DFT results

| compound | symmetry | case | theory | remark | result |
|---|---|---|---|---|---|
| silicon carbide | P6_3mc, No. 186 | Li interstitial at the C core of the vacancy-type Frank partial, 4H polytype, Burgers vector 1/4[0001], line along ⟨11-20⟩, fault plane (0001), lowest core structure found, one defect per 12.3 Å of line | HSE06 on r²SCAN geometries | not checked against measurements | most stable charge state (at the core, Fermi level at mid-gap) 0.00 e; most stable charge state (in the bulk, Fermi level at mid-gap) 1 e; transition level above the bulk valence band (+1/0, at the core) 1.20 eV; transition level above the bulk valence band (0/-1, at the core) 2.07 eV |
| amorphous indium gallium zinc oxide with an atomic ratio of In:Ga:Zn = 10:1:1 | - | O atom (neighbours In at 2.04 Å (which has 6 O), In at 2.12 Å (6 O), In at 2.13 Å (6 O); 3.47 Å from the defect) at an O vacancy holding one H (charge +1; as H on metal; the missing O was bonded to 4 In; nearest metals In at 2.0 Å, In at 2.5 Å, In at 2.6 Å, In at 3.4 Å and In at 4.2 Å) | r²SCAN | such values missed their lab check; a learned potential made the glass | quadrupole coupling C_Q of ¹⁷O 5.88 MHz; field-gradient asymmetry η 0.36 |
| Si3H8(ads) → SiH3SiH2SiH2(ads) + H(ads) over Si-precovered (14.4 per nm²) Ru/Si-terminated RuSi(110) of the CsCl type | - | 0.97 nm² cell | harmonic transition-state theory on RPBE//rev-vdW-DF2 | - | log10 of the reaction probability per collision from the gas (300 °C) -13.8 |
| C on Si's site with added H near the interface of SiO2 on the polar faces of 4H-SiC | - | 3.8 Å into the 4H-SiC from interface 2, the C face, (000-1), of 4H-SiC against SiO2 | HSE06 | one site in one model; the passivant doesn't stay bonded at the defect | net spin moment (charge state 0) 1 μB; largest Hirshfeld spin of one atom, on C (charge state 0) 0.44 μB |
| OH⁻-mediated Si–O bond breaking with N(CH3)4⁺ participation in the SiO2 model compound Si(OSiH3)(OH)F-OSiH3 in water | - | 3 further explicit waters, etchant at 1 mol/L, its parts already together, associative path | LC-ωPBE-D3(BJ)/SMD//B3LYP-D4 | this method missed its lab check | Gibbs energy barrier at 25 °C (largest rise from the reactants or any minimum reached first) 62.6 kJ/mol; log10 of the Eyring rate per bond in s⁻¹ (25 °C, 1 mol/L of preassociated etchant) 1.8 |
| amorphous indium gallium zinc oxide with an atomic ratio of In:Ga:Zn = 1:4:1 | - | O atom (bonded to 3 Ga; 3.82 Å from the defect) at an O vacancy (charge 0; the missing O was bonded to 1 In and 2 Ga; nearest metals Ga at 1.3 Å, In at 1.9 Å, Ga at 2.0 Å, Zn at 3.3 Å and Ga at 3.4 Å) | LAK on r²SCAN geometries | such values missed their lab check; a learned potential made the glass | quadrupole coupling C_Q of ¹⁷O 4.42 MHz |
| bimolecular oxidative-addition reaction between MoI4(g) and Si2H6(g) producing Mo(SiH3)2I4(g) | - | - | PBE0-D3(BJ)//ωB97X-D3(BJ) | the same calculation in ωB97M-V missed its lab check on transition metals' reaction enthalpies; a species has a lower, rearranged form | reaction enthalpy at 298 K 98.4 kJ/mol |
| amorphous indium-zinc oxide (2:1 In:Zn) | - | O atom (bonded to 3 In and 1 Zn; 3.91 Å from the defect) at an O vacancy (charge +2; the missing O was bonded to 1 In and 3 Zn; nearest metals Zn at 1.9 Å, Zn at 2.3 Å, Zn at 2.4 Å, In at 2.5 Å and In at 3.3 Å) | HSE06 on r²SCAN geometries | such values missed their lab check; a learned potential made the glass | quadrupole coupling C_Q of ¹⁷O -2.35 MHz |
| carbon | Fd-3m, No. 227 | Ti on a lattice site, charge +1, spin 1/2, about C1 symmetry, nucleus: Ti with 12 C at 1.81 to 2.61 Å, part of the defect and with the most spin | HSE06 | - | net spin on the atom (in its Voronoi cell) 0.200 electrons; net s spin on the atom (in its PAW sphere) 0.002 electrons; net p spin on the atom (in its PAW sphere) 0.027 electrons; net d spin on the atom (in its PAW sphere) 0.230 electrons |
| amorphous phase of TiSi2O6 | - | one Ne atom, at one cell's lowest site, centred 3.03 Å from the nearest atom of the undisturbed glass, closest contact Ne to O 3.03 Å | r²SCAN+rVV10 | not checked against measurements; a learned potential made the glass | solution energy (from the free gas, negative if bound) -0.15 eV; zero-point correction to the solution energy 0.01 eV |
| C2H6* → C2H5* + H* on the Al-terminated Ni2Al3(10-11) surface | - | - | RPBE//rev-vdW-DF2 | not checked against measurements | reaction energy (each species adsorbed separately) -0.23 eV |
| β-Si3N4(0001) with 6.0 NH2 and 6.0 NH per nm² | - | reaction Ta-N-H* + TaCl5 → Ta-N-TaCl4* + HCl (next cycle's ligand exchange; following N-H* + TaCl5 → N-TaCl4* + HCl and then N-TaCl4* + NH3 → N-TaCl3(NH2)* + HCl and then N-TaCl3(NH2)* + NH3 → N-TaCl2(NH2)2* + HCl and then N-TaCl2(NH2)2* + NH3 → N-TaCl(NH2)3* + HCl and then N-TaCl(NH2)3* + NH3 → N-Ta(NH2)4* + HCl; the grafted Ta is bonded to one NH of the surface), 1.50 nm² cell | rev-vdW-DF2//r²SCAN+rVV10 | not checked against measurements | adsorption energy before reaction (negative if bound) -1.88 eV; reaction energy (from the separated reactants to the separated products) -0.84 eV; reaction energy (from the separated reactants to the separated products, at the best site found) -0.96 eV; reaction energy (from the separated reactants to the adsorbed products, before desorption) -1.28 eV; desorption energy of the gaseous product 0.44 eV |